Computed values

ScMnFe2C [P4/mmm] / DFT-PBEsol (remark: doubtful) / density of states within about 0.4 eV of the Fermi energy 0.961 states/eV per atom / degree of spin polarisation around EF -43.18 % / largest on-site spin moment 1.636 μ_B / E_MAE (easy axis > 0) -0.140 meV/atom / MAE per unit volume (positive for easy-axis anisotropy) -2.009 MJ/m³
intermetallic Ca2Pd3AuAl4 [P-4m2] / DFT-PBEsol / density of states within about 0.4 eV of the Fermi energy 0.504 states/eV per atom
intermetallic Sc2IrNi3 [R-3m] / DFT-r2SCAN / density of states within about 0.4 eV of the Fermi energy 0.831 states/eV per atom
intermetallic LaY2Pd9 [P4/mmm] / HISS / density of states within about 0.4 eV of the Fermi energy 0.212 states/eV per atom
tantalum vanadium nitride (Ta16V2N9) [C2/m], close pair / r²SCAN+SOC / density of states within about 0.4 eV of the Fermi energy 0.395 states/eV per atom / pair association energy (negative favors association) 0.002 eV
TaPd [P4/nmm], Li substituting for Pd, 1 in 16 / DFT-HSE06 / density of states within about 0.4 eV of the Fermi energy 0.417 states/eV per atom
intermetallic Sr2Pd3AgBi4 [P-4m2], neutral Sr vacancy (V(Sr)), 30-atom cell / vdW-DF2 / density of states within about 0.4 eV of the Fermi energy 0.480 states/eV per atom
2H-niobium disulphide, vanadium at the Nb position, 1 in 8 / HSE06+D3(BJ) (remark: doubtful: the cells may be in different spin or electronic states, so their differences needn't come from the stated change) / density of states within about 0.4 eV of the Fermi energy 0.173 states/eV per atom
intermetallic Cu4Sn3Bi [Pmm2], Sb at the Sn position (Sb(Sn)) (site 3 of 3), 8.33% Sb / DFT-HSE06 / density of states within about 0.4 eV of the Fermi energy 0.316 states/eV per atom
A15 V3Ir [Pm-3n], Co substituting for Ir, 1 in 8 / DFT-PBEsol / density of states within about 0.4 eV of the Fermi energy 0.859 states/eV per atom
intermetallic Nb2RhAu2 [Immm] / DFT-r2SCAN / density of states within about 0.4 eV of the Fermi energy 0.691 states/eV per atom
TaPt2S2Se4 [Cm], neutral S vacancy (V(S)) (next to 2 Pt and 1 Ta), 27-atom cell / optB88-vdW / density of states within about 0.4 eV of the Fermi energy 0.386 states/eV per atom
vanadium zinc nitride (V2ZnN) [P6_3/mmc], neutral N-on-Zn antisite defect (N(Zn)), 32-atom cell / WC / density of states within about 0.4 eV of the Fermi energy 0.649 states/eV per atom
intermetallic Ti2MoPd [Fm-3m], neutral Ti vacancy (V(Ti)), 32-atom cell / DFT-PBEsol / density of states within about 0.4 eV of the Fermi energy 0.676 states/eV per atom
lanthanum nickel aluminum phosphide (La2Ni4AlP3) [P-4m2], Ga at the Al position (Ga(Al)), 1 in 4 / DFT-HSE06 / density of states within about 0.4 eV of the Fermi energy 0.370 states/eV per atom
Ti2WAl [Fm-3m], neutral W vacancy, 32-atom cell / DFT-PBEsol (remark: doubtful: the average over energy may be far from the value at the Fermi level itself, and can even change the other way) / density of states within about 0.4 eV of the Fermi energy 0.724 states/eV per atom
Fe7CoB4 [Amm2], neutral Co-on-Fe antisite (site 5 of 5), 36-atom cell / DFT-r2SCAN / density of states within about 0.4 eV of the Fermi energy 0.499 states/eV per atom / degree of spin polarisation around EF -48.65 % / total spin magnetic moment of the cell 51.88 μ_B / largest on-site spin moment 2.654 μ_B
cerium manganese silicide (CeMnSi) [P4/nmm] / DFT-PBEsol / density of states within about 0.4 eV of the Fermi energy 1.981 states/eV per atom
Al8SiCN4S2 [Amm2] / DFT-HSE06 / density of states within about 0.4 eV of the Fermi energy 0.062 states/eV per atom
Ta2Ti3C5 [R-3m], neutral C vacancy (next to 6 Ti), 40-atom cell / r²SCAN+SOC / density of states within about 0.4 eV of the Fermi energy 0.268 states/eV per atom
ZrNiCuAl [P-6m2], Hf substituting for Zr (8-fold site), 1 in 8 / WC / density of states within about 0.4 eV of the Fermi energy 0.567 states/eV per atom
yttrium iron carbide (YFeC) [P4_2/mmc] / DFT-r2SCAN / density of states within about 0.4 eV of the Fermi energy 0.639 states/eV per atom / degree of spin polarisation around EF -44.80 % / largest on-site spin moment 1.897 μ_B
iron aluminum silicide (FeAl3Si2) [Pbcn], Bi at the Si position (Bi(Si)), 1 in 8 / r²SCAN+rVV10 / density of states within about 0.4 eV of the Fermi energy 0.232 states/eV per atom
ordered TaWS1.5Se2.5 [P3m1] / rVV10 / density of states within about 0.4 eV of the Fermi energy 0.360 states/eV per atom
intermetallic Ag10FeCu5 [I4mm], far pair / DFT-PBEsol / density of states within about 0.4 eV of the Fermi energy 0.485 states/eV per atom / degree of spin polarisation around EF -41.01 % / total spin magnetic moment of the cell 5.773 μ_B / largest on-site spin moment 2.970 μ_B
Zr8C3N4O [R-3m], B substituting for C, 1 in 6 / HISS / density of states within about 0.4 eV of the Fermi energy 0.205 states/eV per atom
Mo3VS4Te4 [Pm], Cl substituting for Te (site 3 of 4), 1 in 8 / WC / density of states within about 0.4 eV of the Fermi energy 0.481 states/eV per atom
intermetallic CoNi5Zn6 [Cmmm] / SOGGA / density of states within about 0.4 eV of the Fermi energy 0.480 states/eV per atom
intermetallic Au2Ag [Pnma], neutral Au-on-Ag antisite defect (Au(Ag)), 24-atom cell / DFT (LDA) / density of states within about 0.4 eV of the Fermi energy 0.270 states/eV per atom
Ni3AuSn2Sb [P1] / DFT (LDA) / density of states within about 0.4 eV of the Fermi energy 0.508 states/eV per atom
hafnium tungsten titanium carbide (Hf2WTiC4) [R3m], neutral Ti-on-W antisite defect (Ti(W)), 32-atom cell / DFT-r2SCAN / density of states within about 0.4 eV of the Fermi energy 0.214 states/eV per atom
Ti3Ga2N [P4132], neutral Ga vacancy, 24-atom cell / DFT-HSE06 / density of states within about 0.4 eV of the Fermi energy 0.563 states/eV per atom